Calculations on Tl3Cu2Se3 (P4mm) with r²SCAN yield a magnetic moment of 0.00 μB/atom.
Calculations on Ba5Ga5Pb (P-6m2) with r²SCAN yield a magnetic moment of 0.00 μB/atom.
With r2SCAN+rVV10, we obtain for Hg<sub>2</sub>SiSBr<sub>3</sub> (P-1, No. 2) a magnetic moment of 0.00 μB/atom.
With r²SCAN, we obtain for K4NbSe4F (P-43m) a magnetic moment of 0.00 μB/atom.
With HSE06+D3, we obtain for CrO(OH) (R3m) a magnetic moment of 0.00 μB/atom.
With r²SCAN, we obtain for AgCuO2 (C2/m) a magnetic moment of 0.00 μB/atom.
With r²SCAN, we obtain for Li<sub>3</sub>AgCr<sub>2</sub>O<sub>8</sub> (P-1, No. 2) a magnetic moment of 0.00 μB/atom.
With r²SCAN, we obtain for ThAl<sub>3</sub> (P6<sub>3</sub>/mmc, No. 194) a magnetic moment of 0.00 μB/atom.
Calculations on Tl<sub>2</sub>PbI<sub>4</sub> (Cmmm, No. 65) with r2SCAN+rVV10 yield a magnetic moment of 0.00 μB/atom.
Calculations on TlAsS<sub>2</sub> (R-3, No. 148) with r2SCAN+rVV10 yield a magnetic moment of 0.00 μB/atom.
Calculations on In<sub>2</sub>N (P3m1, No. 156) with r2SCAN+rVV10 yield a magnetic moment of 0.00 μB/atom.
With r²SCAN, we obtain for LiRhH2 (R-3m) a magnetic moment of 0.00 μB/atom.
Calculations on Hf<sub>2</sub>Ni<sub>3</sub>Bi<sub>3</sub> (Imm2, No. 44) with r²SCAN yield a magnetic moment of 0.00 μB/atom.
Calculations on MgOsB<sub>4</sub> (Cmmm, No. 65) with r²SCAN yield a magnetic moment of 0.00 μB/atom.
With r²SCAN, we obtain for CaHgOBr2 (C2/m) a magnetic moment of 0.00 μB/atom.
Calculations on Cs<sub>4</sub>Br<sub>9</sub>Cl<sub>3</sub> (Pmn2<sub>1</sub>, No. 31) with r2SCAN+rVV10 yield a magnetic moment of 0.00 μB/atom.
With r²SCAN, we obtain for Mo3Re3Si2B (P-62m) a magnetic moment of 0.00 μB/atom.
With r2SCAN+rVV10, we obtain for PbClF (P-62m, No. 189) a magnetic moment of 0.00 μB/atom.
With r²SCAN, we obtain for Li<sub>10</sub>PbSi<sub>2</sub>O<sub>10</sub> (C2/m, No. 12) a magnetic moment of 0.00 μB/atom.
With GGA-PBEsol, we obtain for Li<sub>4</sub>Zn<sub>5</sub>Si<sub>3</sub> (P-6m2, No. 187) a magnetic moment of 0.00 μB/atom.
Calculations on ThBeSi (P-6m2, No. 187) with GGA-PBEsol yield a magnetic moment of 0.00 μB/atom.
Calculations on NaSbI<sub>4</sub> (C2/m, No. 12) with rev-vdW-DF2 yield a magnetic moment of 0.00 μB/atom.
With HSE, we obtain for chalcopyrite AgFeSe<sub>2</sub> a magnetic moment of 0.00 μB/atom.
With GGA-PBEsol, we obtain for Zr<sub>3</sub>Cd<sub>2</sub> (I4/mmm, No. 139) a magnetic moment of 0.00 μB/atom.
Calculations on Be10P2Se7 (P3m1) with r2SCAN+rVV10 yield a magnetic moment of 0.00 μB/atom.
With DFT-LDA, we obtain for LiTaMoO<sub>6</sub> (P31c, No. 159) a magnetic moment of 0.00 μB/atom.
With r²SCAN, we obtain for YPb3 (Pm-3m) a magnetic moment of 0.00 μB/atom.
Calculations on BaAg<sub>2</sub>O<sub>2</sub> (I4<sub>1</sub>/amd, No. 141) with HSE06+D3 yield a magnetic moment of 0.00 μB/atom.
Calculations on TaSiP (P4/nmm) with r²SCAN yield a magnetic moment of 0.00 μB/atom.
Calculations on Zr5Si3S (P63/mcm) with GGA-PBEsol yield a magnetic moment of 0.00 μB/atom.
With r²SCAN, we obtain for CaYGa<sub>2</sub>Si<sub>2</sub> (P-6m2, No. 187) a magnetic moment of 0.00 μB/atom.
With r²SCAN, we obtain for LuCo<sub>3</sub>O<sub>6</sub> (C2/m, No. 12) a magnetic moment of 0.00 μB/atom.